Simulation summary

crystal & space group & system & experiment & functional & result \\
\hline
SnZrGe2O7 & C2 & - & - & DFT (PBEsol) & theoretical band gap 2.82 eV \\
InGaAl2Sb4 & Cm & - & - & MACE-MPA-0 (machine-learned potential) & formation energy -0.15 eV per atom \\
Hg$_{3}$Sb$_{2}$I$_{2}$ & P$\bar{1}$, #2 & - & - & r²SCAN+D3(BJ) & formation energy -0.24 eV per atom \\
PbHg2MgTe4 & I-4 & on the lattice of CdHg2MgTe4 & - & DFT (PBEsol) & theoretical smallest direct gap 1.370 eV \\
CoPtGeSi & Pmc21 & - & - & DFT (PBEsol) & density of states within about 0.2 eV of the Fermi level 0.239 states/eV per atom; shear modulus (Hill average) 89.18 GPa; Young's modulus (Hill average) 230.5 GPa; Poisson's ratio (Hill average) 0.293; longitudinal speed of sound in a polycrystal 5.330 km/s; transverse speed of sound in a polycrystal 2.886 km/s \\
post-perovskite MgGeO$_{3}$ & - & - & MgGeO3 (phase not stated): refractive index 1.755 (at 589 nm, middle principal value) & HSE06+BSE & refractive index at 589 nm with excitons 1.942 \\
Ti$_{2}$MoAl$_{3}$ & P2/m, #10 & - & - & r²SCAN+D3(BJ) & volume 15.3 Å³ per atom \\
CoNiSn$_{4}$ & R$\bar{3}$m, #166 & - & - & BEEF-vdW & formation energy -0.09 eV per atom \\